First-principles data

Task: estimate the r²SCAN+rVV10 result for one HCl molecule on a suspended pristine bilayer of hexagonal SiO₂ (in its well within the opening).
Answer: distance between the center of mass and the sheet midplane 0.03 Å, acute angle between the line from the molecule's Cl to its H and the sheet's normal 0 degrees, charge carried by the molecule according to Bader partitioning 0.01 e, shortest interatomic distance between the molecule's hydrogen and the sheet's oxygen 2.74 Å, shortest interatomic distance between the molecule's chlorine and the sheet's silicon 3.45 Å and Cl-H bond length in the molecule 1.287 Å

Q: What does r²SCAN+rVV10 give for one NO molecule on free-standing monolayer h-BN with a four-atom hole (one N and its three neighbours) whose 6 rim atoms are replaced by O (at the transition state for passing through)?
A: The distance between the center of mass and the sheet midplane is 0.07 Å, the centre-of-mass distance from the centre of the defect measured parallel to the sheet is 0.04 Å, the acute angle between the line from the molecule's N to its O and the sheet's normal is 6 degrees, the charge carried by the molecule according to Bader partitioning is -0.01 e, the shortest interatomic distance between the molecule's nitrogen and the sheet's oxygen is 2.64 Å and the shortest distance from the molecule's O to the sheet's O is 2.61 Å.